crystal	space group	system	theory	result	experiment
Ge2OF2	P42/nmc	-	DFT-LDA	electron effective mass m* 1.15 m₀	-
CdSe	R-3m	-	M06-SX	calculated bandgap 1.40 eV	CdSe (hexagonal, P63mc): band gap = 1.74 eV
W2MoSe4Te2	P3m1	+1.5% biaxial strain in the (0001) plane	DFT-LDA	reciprocal of the direction-averaged inverse hole effective mass 0.963 m₀; strain energy per atom 6.119 meV per atom; avg. in-plane stress (+ = tension) 2.999 GPa	-
SnSi<sub>2</sub>	Imma, No. 74	-	DFT (PBEsol)	enthalpy of formation 0.25 eV atom⁻¹	-